Calculations on an indium vacancy in zinc-blende InP in F-43m (charge -1, spin 1, about C2v symmetry) with DD-PBE0 on HSE06 geometries (remark: a lower, rearranged state exists; the ground state is unsure) yield a net spin on all the In atoms of 0.10 electrons and a net spin on all the P atoms of 1.90 electrons.
With DD-PBE0 on HSE06 geometries, we obtain for interstitial nitrogen in bixbyite In2O3 (defect charge 0, electron spin 1/2, point symmetry ~C1) a net spin on all the In atoms of 0.03 electrons, a net spin on all the N atoms of 0.55 electrons and a net spin on all the O atoms of 0.42 electrons.